DFT results

Crystal; Symmetry; Theory; Remark; Formation energy per atom [eV/atom]; experiment
Hg2Pb2S3Se; R-3m, no. 166; PBEsol; -; -0.30; -
GaIn2P3; Imm2; LDA; -; -0.28; -
CdHg3S5Zn; R3m, no. 160; MS1; -; -0.34; -
MoNi3; Pm-3n; PBEsol; -; -0.06; -
BaMgSr2; Fm-3m, no. 225; r2SCAN; -; 0.03; -
AlCuS4Sn; I-4, no. 82; PBEsol; -; -0.63; -
CoIrRuW; Pmmm, no. 47; r2SCAN; -; -0.09; -
AsCa4P2Rb; P4/mmm, no. 123; r2SCAN; -; -1.06; -
MoRuAg; I4mm; PBEsol; -; 0.33; -
AuInZr; P63mc, no. 186; rSCAN; doubtful: it includes the strain energy of another functional's geometry; -0.53; -
MoPtS3Te; P3m1, no. 156; rVV10; -; -0.39; -
Cu2SSeSnTe; P21, no. 4; AM05; doubtful: it includes the strain energy of another functional's geometry; -0.19; -
AgAlS2; P3m1, no. 156; r2SCAN+D3(BJ); -; -0.91; -
HgMgSe2; Pmn21, no. 31; PET-OMAD-S (machine-learned potential); -; -0.70; -
Mg2PbS3; P-3m1, no. 164; PET-MAD-S 1.6 (machine-learned potential); -; -1.33; -
ReSi; P213; PBEsol; -; -0.36; formation enthalpy -52.7 kJ/mol (cubic, 298 K, uncertainty 20.9 kJ/mol)
MgPt3Ti2; P4/mmm, no. 123; HSE06; -; -0.99; -
wurtzite GaP; P63mc; MS-B86bl; -; -0.40; GaP (zincblende, F-43m): formation enthalpy -102.5 kJ/mol (300 K)
Al3As4Ga5Sb4; Amm2, no. 38; LDA; doubtful: it includes the strain energy of another functional's geometry; -0.22; -
RhScTi; P-62m, no. 189; PBEsol; -; -0.59; -
AgBa4; Pm-3m, no. 221; WC; -; -0.05; -
GePRu2Sc; I4mm, no. 107; TM; -; -0.81; -
Pb4CdSnSe6; P-3m1; PBEsol; -; -0.51; -
Ga2AsSb; I-42d; PET-OMat-S (machine-learned potential); -; -0.22; -